Calculated properties

r²SCAN gives Li3Ca2PaS6 in C2/m, no. 12 an electron density of states mass of 16 m_e, an effective density of conduction states at 300 K of 1.7e+21 per cm³, a distance to the next conduction band of 0.12 eV, a hole mass of 1.9 m_e, a hole density of states mass of 6.6 m_e and an effective density of valence states at 300 K of 4.3e+20 per cm³. r²SCAN gives ErCo3Si2 in Imma, no. 74 a shear modulus of 121 GPa, a Young's modulus of 299 GPa, a Poisson ratio of 0.23, a density of 8.46 g/cm³, a hydrostatic bulk modulus of 187 GPa and a universal anisotropy index of 0.06.